Computed values

We ran DFT-LDA on SrRh<sub>2</sub>Al<sub>2</sub> in P4/nmm and found that its calculated energy band gap is 0.0 eV.
We ran DFT (PBEsol) on Cd substituting for Mn (4-fold site) in CuMn5S8 in I-4m2 (1 in 10) and found that its lattice constant a is 6.816 Å, its lattice parameter c is 9.626 Å, its average distance from the dopant site to its 4 nearest neighbors is 2.402 Å and its relative change in volume per atom is 3.059 %.
We ran r2SCAN meta-GGA on IrRh<sub>3</sub>Cu<sub>3</sub> (0001) in P6<sub>3</sub>/m (6.5 Å slab) and found that its electronic density of states near the Fermi level (within about 0.2 eV) is 1.109 states/eV per atom.
We ran vdW-DF on ZnGa<sub>2</sub>SSe<sub>3</sub> in P1 and found that its calculated widest band gap in the vicinity of the Fermi level is 1.911 eV and its calculated gap between the highest occupied and lowest unoccupied levels is 1.911 eV.
We ran BEEF-vdW on La<sub>2</sub>YIn<sub>3</sub>Te<sub>6</sub> in C2/m (remark: doubtful: it includes the strain energy of another functional's geometry) and found that its ΔE<sub>f</sub> is -1.1 eV atom⁻¹.
When MgPtIn in F-43m is calculated with HISS, the calculated energy band gap is 0.0 eV.
When substitutional arsenic on the sulfur site (As<sub>S</sub>) (site 4 of 6) in Sn<sub>2</sub>S<sub>3</sub>Se in P3m1 (1 out of 18) is calculated with DFT-LDA, the total magnetization of the cell is 0.999 μ_B and the maximum spin magnetic moment on a single atom is 0.499 μ_B.
We ran DFT (PBEsol) on La<sub>2</sub>Mn<sub>4</sub>RhB<sub>4</sub> in Fmmm and found that its ΔE<sub>f</sub> is -0.4 eV atom⁻¹.
We ran DFT (PBEsol) on a (11-20) slab of BaSrCu<sub>2</sub>Si<sub>2</sub> (around 8 angstroms thick, outermost barium swapped out for cesium) and found that its average nearest-neighbor distance is 2.598 Å, its z<sub>max</sub> − z<sub>min</sub> of the atomic positions is 7.878 Å and its separation between a replacement atom and the closest atom in the rest of the thin film is 3.633 Å.
We ran HSE06 hybrid DFT on substitutional aluminum on the silicon site (Al<sub>Si</sub>) in Hf<sub>6</sub>NiSi<sub>2</sub> in P-62m (1 out of 6) and found that its electronic density of states near the Fermi level (within about 0.4 eV) is 0.592 states/eV per atom.
When a neutral C interstitial in Hf6VSb2 in P31m (27-atom cell, from the pure elements) is calculated with SCAN+rVV10 (remark: doubtful: it includes the strain energy of another functional's geometry), the defect formation enthalpy ΔH<sub>f</sub> is -1.2 eV.
We ran EAM (force field) on Ni<sub>8</sub>Cu in I4/mmm and found that its Hill shear modulus is 84.60 GPa, its E<sub>VRH</sub> is 218.6 GPa, its single-crystal elastic constant C11 is 312.5 GPa, its single-crystal elastic constant C12 is 70.15 GPa, its single-crystal elastic constant C13 is 142.5 GPa and its single-crystal elastic constant C33 is 239.7 GPa.
We ran MACE-MPA-0 (machine-learned potential) on Pd<sub>2</sub>Ga<sub>2</sub>Cd in P-3m1 and found that its average volume per atom is 18 A^3/atom.
When MgCdZnSe<sub>3</sub> (0 1 0) in Imm2 (4.2 Å slab) is calculated with DFT (PBEsol), the IP is 5.9 eV.
When B2 ScZn (1 1 0) in Pm-3m (7.0 Å slab) is calculated with HSE06 hybrid DFT, the electronic density of states near the Fermi level (within about 0.2 eV) is 0.710 states/eV per atom.
We ran HSE06+D3 on an isolated sheet of Na<sub>2</sub>HfI<sub>6</sub> in R-3 (layer count 3) and found that its calculated minimum direct energy gap is 3.372 eV.
When a neutral interstitial oxygen atom (O<sub>i</sub>) in LiAgPb<sub>2</sub>Cl<sub>6</sub> in R3 (40-atom host supercell, chemical potentials taken from the elemental phases) is calculated with r2SCAN meta-GGA, the defect formation enthalpy ΔH<sub>f</sub> is 1.1 eV.
We ran r2SCAN meta-GGA on AuAsTe in C2/m and found that its average volume per atom is 25 A^3/atom.
When Sc6SiS5 in C2/m is calculated with DFT (PBEsol), the bulk modulus K is 102 GPa.
We ran DFT-LDA on an isolated sheet of MnSeTe in P3m1 (layer count 2) and found that its cleavage energy E<sub>cl</sub> is 0.3 J m⁻².
We ran DFT-LDA on a neutral silicon antisite on the nickel site (Si<sub>Ni</sub>) (site 1 of 3) in Ca<sub>2</sub>Ni<sub>4</sub>AlSi<sub>3</sub> in P-4m2 (30-atom host supercell, chemical potentials taken from the elemental phases) (remark: doubtful: it includes the strain energy of another functional's geometry) and found that its defect formation enthalpy ΔH<sub>f</sub> is 0.3 eV.
We ran HSE06 hybrid DFT on Al<sub>2</sub>GeS (1 1 0) in I-42d (7.9 Å slab) and found that its IP is 5.3 eV.
We ran DFT (PBEsol) on the (100) surface of La2GeS5 in Pbam (7.7 Å film) and found that its calculated minimum direct energy gap is 0.702 eV.
We ran r2SCAN meta-GGA on NbTaGe<sub>2</sub>Sb<sub>2</sub> in P4mm and found that its average volume per atom is 19 A^3/atom.
We ran AM05 on SrPt<sub>3</sub>Si<sub>2</sub> in P6/mmm and found that its single-crystal elastic constant C33 is 307.5 GPa, its single-crystal elastic constant C44 is 63.50 GPa and its isotropic Poisson ratio (VRH) is 0.341.
When BaAu<sub>3</sub>Bi<sub>3</sub> (0001) in P6<sub>3</sub>/m (7.2 Å slab) is calculated with r2SCAN meta-GGA, the IP is 3.9 eV.
When As<sub>2</sub>O<sub>3</sub> in P2<sub>1</sub> is calculated with rVV10, the calculated minimum direct energy gap is 3.348 eV. Measurements on As2O3 (monoclinic, P21/c) find a band gap of 4.0 eV.
When substitutional aluminum on the silicon site (Al<sub>Si</sub>) in Sc<sub>5</sub>SiTe<sub>4</sub> in I4/m (1 out of 4) is calculated with r2SCAN meta-GGA, the electronic density of states near the Fermi level (within about 0.4 eV) is 0.514 states/eV per atom.
When a neutral ruthenium antisite on the aluminum site (Ru<sub>Al</sub>) in MgNbRuAl in F-43m (32-atom supercell) is calculated with SOGGA11-X (remark: doubtful), the calculated widest band gap in the vicinity of the Fermi level is 1.772 eV and the calculated gap between the highest occupied and lowest unoccupied levels is 1.772 eV.
When CaRh<sub>2</sub>Al<sub>2</sub> (1 0 0) in P4/mbm (3.7 Å slab) is calculated with HSE06 hybrid DFT (remark: doubtful: it includes the strain energy of another functional's geometry), the surface energy is 1.9 J m⁻².
We ran MACE-MPA-0 (machine-learned potential) on SrNi<sub>2</sub>In<sub>2</sub> in C2/m and found that its ΔE<sub>f</sub> is -0.3 eV atom⁻¹.
We ran rVV10 on an isolated sheet of Sb<sub>6</sub>S<sub>2</sub>Se<sub>2</sub>Te<sub>5</sub> in C2/m (layer number N = 1) and found that its cleavage energy E<sub>cl</sub> is 0.4 J m⁻².